We ran rev-vdW-DF2 on CH3CCH(ads) → CH2CCH(ads) + H(ads) on Al-terminated NiAl(100) and found that its TS C···H distance (bond cleavage) is 1.56 angstrom, its magnitude of the TS imaginary frequency with the slab atoms held fixed is 1158 cm-1, its net charge on the adsorbate at the saddle point (Bader partitioning) is -2.65 e and its ZPVE correction to the forward barrier height is -0.16 eV. When the V_C–O complex in trigonal tantalum hemicarbide (#164) (O adjacent to 6 Ta) is calculated with PBEsol on rescaled r2SCAN geometries (remark: not checked against measurements), the vacancy trapping energy of interstitial oxygen neglecting zero-point energy (positive when trapping is favorable) is 2.48 eV and the O–vacancy binding energy (relative to interstitial O, positive for attraction, with r2SCAN ZPE correction) is 2.49 eV. When one excess Co atom in hydrogenated a-SiCN at 21 at.% H (charge state -1, EF at midgap, averaged over the lowest-energy site of each cell) is calculated with DFT-r2SCAN (remark: not checked against measurements; the glass is a bond-switching model; the guest binds to a flaw of the glass in some cells; the glass settled further in some cells), the dissolution energy relative to bulk Co is 0.99 eV and the formation energy with μ_Co set to the energy of an isolated Co atom is -3.63 eV. When an O atom (bonded to 2 Ga and 1 Zn; 3.84 Å from the defect) at an O vacancy holding one H (charge -1; as H on metal; the missing O was bonded to 2 Ga and 1 Zn; nearest metals Ga at 1.2 Å, Ga at 1.7 Å, Zn at 2.7 Å, Ga at 3.5 Å and Zn at 3.6 Å) in amorphous oxide of Ga and Zn in the atomic ratio 1:1 is calculated with HSE06 on r2SCAN geometries (remark: such values missed their lab check; a learned potential made the glass; metals trap two of the electrons), the C_Q(¹⁷O) is 5.60 MHz. We ran HSE06 on r2SCAN geometries on a Ga atom (bonded to 5 O; to 4 O without the defect; 2.65 Å from the defect) at interstitial H (charge -1; as a hydroxyl; nearest metals Ga at 2.4 Å, Ga at 2.4 Å, Ga at 2.6 Å, Ga at 2.9 Å and Ga at 3.0 Å) in amorphous Ga-Zn oxide (Ga:Zn = 2:1) (remark: such values missed their lab check; a learned potential made the glass; metals trap two of the electrons; includes a lasting rearrangement of the glass; the sign means little, as η is near 1) and found that its ⁷¹Ga NMR quadrupolar coupling parameter C_Q is -5.9 MHz. We ran HSE06 on r2SCAN geometries on an O atom (bonded to 3 Ga at 1.84 to 1.97 Å) in amorphous In-Ga-Zn-O (In:Ga:Zn = 2:3:1) (quenched structure 4, no defects) (remark: such values missed their lab check; a learned potential made the glass) and found that its C_Q(¹⁷O) is 5.46 MHz. We ran PBE0-D3(BJ) on r2SCAN+rVV10 geometries on the reaction Si-O + HBr → Si-Br + H-O of one molecule with one Si-O bond in low-k organosilicate glass (SiCOH) with a 1:3 CH3:Si ratio (Si30C10O55H30 supercell) (for one representative 1.61 Å Si–O bond, attacked Si coordinated by 4 O, leaving O by 2 Si, Si–O–Si angle 138°) (remark: barely checked against measurements; the glass is a bond-switching model; probably about 0.2 eV too low, to judge by coupled cluster on molecules) and found that its E(TS) − E(free molecule) − E(empty glass) is 1.60 eV and its transition-state energy above the molecule's lowest state beside the bond is 2.08 eV. We ran RPBE//r2SCAN+rVV10 on the reaction SiHCl* → SiCl* + H* (decomposition of an adsorbed fragment; the group's H moves to a surface Ge atom that is bonded to its site) bridging neighbouring atoms of two dimers in one row (Si and Si) on otherwise clean Si0.5Ge0.5(001)-(2×1) strained to the Si lattice constant (−2.0%) (2.36 nm² surface cell) (remark: not checked against measurements; one random arrangement of the alloy; the reference surface relaxed to a lower form) and found that its ΔrE is 0.20 eV and its best-site reaction energy to the product, among the sites sampled is 0.08 eV. We ran DD-PBE0 on HSE06 geometries on a substitutional zinc impurity at the titanium site in antiferrodistortive STO (charge -1, spin 1/2, about C1 symmetry, nucleus: Zn with 6 O at 2.04 to 2.15 Å, part of the defect, 2.15 Å from the atom with the most spin) (remark: this charge is never the stable one; some of the distortion may be the host's own; the isotropic part lacks core polarization) and found that its ⁶⁷Zn Fermi contact parameter a is -9.49 MHz and its Zn-67 anisotropic HFCC A_dip (A∥ = A_iso + 2A_dip) is 3.20 MHz. When interstitial H near the interface of orthorhombic HfO2(100) on amorphous SiO2 (2.8 Å into the amorphous SiO2 from interface 2, bonded to 1 O at charge +1, bonded to 1 Hf + 1 Si at charge -1) is calculated with DFT-r2SCAN (remark: one site in one model; its depth differs with its charge; the same calculation in HSE06 missed its lab check), the U_eff (q = 0) is -3.77 eV. When a 4H-decorated Si vacancy near the Si4O5N2/Si(001) interface (at a depth of 3.4 Å in the Si from interface 1) is calculated with DFT-r2SCAN (remark: one site in one model; a nearby site is lower; a lower state of another sort isn't counted; a broken-symmetry spin state; not checked against measurements), the passivation reaction energy referenced to molecular H2 (EF at Si mid-gap, negative = exothermic) is -3.39 eV. When an O atom (neighbours Zn at 1.98 Å (which has 5 O), In at 2.05 Å (5 O), In at 2.14 Å (6 O), In at 2.21 Å (6 O)) in amorphous In-Ga-Zn oxide (In:Ga:Zn = 1:3:2) (defect-free, quenched sample 6, 1 eV broadening, energy scale calibrated to ZnO's measured peak) is calculated with r2SCAN with half a core hole (remark: not checked against measurements; a learned potential made the glass), the peak absorption cross section at the oxygen K edge (1st peak out of 3) is 0.98 Mb, the peak absorption cross section at the oxygen K edge (2nd peak out of 3) is 0.76 Mb and the maximum cross-section of the 3rd of 3 peaks in the O K-edge absorption spectrum is 1.07 Mb. When the reaction H2* → 2 H* on Al-terminated Al3Ta(110) precovered with 21.5 H per nm² (surface cell area 1.4 nm²) is calculated with harmonic transition-state theory on optB88-vdW//rev-vdW-DF2 (remark: the same calculation in rev-vdW-DF2 missed its lab check on clean surfaces' barriers; the layer rearranges into a higher form than its reference, and a lower one may exist; the barrier may be too high, as the path starts above the reactants' lowest state; the layer is metastable; the products may have a lower form, or attract), the log10 kb (s⁻¹ per site, unit coverages) at 300 °C is 7.7. When a substitutional rhenium impurity at the gallium site in beta-gallium(III) oxide (#12) (6-coordinate Ga site, mean Ga–O bond length 2.00 Å, spin-only moments 0 μB (charge +4) and 1 μB (charge +3), charge +4 in a higher-lying local minimum) is calculated with DD-r2SCAN (remark: such values missed their lab check), the E(q = +4, Req of q = +3) − E(q = +4, Req of q = +4) is 1.12 eV, the Huang–Rhys factor S for relaxation in charge state +4 from the geometry of charge state +3 is 34, the effective mode energy in charge state +4, one-dimensional +4/+3 configuration coordinate is 28 meV, the E(q = +3, Req of q = +4) − E(q = +3, Req of q = +3) is 1.28 eV, the Huang–Rhys factor S for relaxation in charge state +3 from the geometry of charge state +4 is 35 and the effective mode energy in charge state +3, one-dimensional +4/+3 configuration coordinate is 31 meV. When the band of the O-H stretch of OH bonded to three Ti (one mode per cell) at the reacting site before the step O-H* + SiMe3(NMe2) → O-SiMe3* + HNMe2 on TiN(111) surface with a complete O layer in place of the next N layer and H on a third of the O atoms (cell area 0.9 nm²) is calculated with r2SCAN+rVV10 (remark: such values missed their lab check in r2SCAN+rVV10; an idealized termination), the harmonic frequency is 3777 cm-1, the Morse estimate of the anharmonic vibrational wave number is 3584 cm-1 and the harmonic wavenumber ν̃ of the deuterated analogue (D instead of H) is 2750 cm-1. When Hf0.5Zr0.5O2 (polar orthorhombic, Pca2_1) co-doped with La on 6.25% and Gd on 6.25% of cation sites, with charge-compensating vacancies on 3.12% of the O sublattice (relaxed lattice parameters and positions (zero stress), one Hf14Zr14La2Gd2O62 SQS, no configurational averaging) is calculated with DFT (LDA) (remark: not checked against measurements), the polycrystalline bulk modulus in the Hill approximation is 217 GPa and the shear modulus G (VRH) is 90 GPa.